First-principles data

compound & symmetry & theory & mean atoms-in-molecules (AIM) basin volume for Y [Å^3] & mean atoms-in-molecules (AIM) basin volume for Au [Å^3] & mean atoms-in-molecules (AIM) basin volume for Pb [Å^3] \\
\hline
intermetallic Y$_{2}$Au$_{2}$Pb & P4$_{2}$/mnm & r2SCAN meta-GGA & 15.8 & 28.2 & 31.6 \\